DFT results

With r2SCAN meta-GGA, we obtain for LiCoAs (001) (No. 129) (12.1 Å film) a work function Φ of 2.9 eV.

In the lab, the (001) surface of Ni (Fm-3m) shows a work function of 5.22 eV ((001) face). With DFT (PBE), we obtain for the (001) facet of nickel (Ni) (No. 225) (5.2 Å film) a work function Φ of 4.9 eV.